Calculated properties

Q: What does r²SCANh give for FeInO5Sr2 [Ima2]?
A: The computed direct gap Eg^dir is 3.17 eV and the density ρ is 5.38 g/cm^3.

Task: estimate the HSE06 result for Br6Cs2Pd [I4/mmm].
Answer: computed direct gap Eg^dir 1.38 eV

Q: What does HSE06 give for CuInS4Zn2 [Pmn2_1]?
A: The computed direct gap Eg^dir is 2.09 eV, the density ρ is 4.38 g/cm^3 and the E_compound − E_competing phases is 6 meV/atom.

Q: What does HSE06 give for BaO8Sr3 [Cmmm]?
A: The computed direct gap Eg^dir is 4.38 eV.

Task: estimate the HSE06 result for melilite-type Be2F7LiNa2.
Answer: computed direct gap Eg^dir 9.56 eV, density ρ 2.42 g/cm^3 and E_compound − E_competing phases -1 meV/atom

Task: estimate the HSE06 result for BrFPd [P2_1].
Answer: computed direct gap Eg^dir 2.30 eV

Q: What does HSE06 give for rhombohedral BaBiO3 [R-3]?
A: The computed direct gap Eg^dir is 1.83 eV.

Q: What does r²SCAN+rVV10 give for H2K4S [R-3m]?
A: The computed direct gap Eg^dir is 3.12 eV.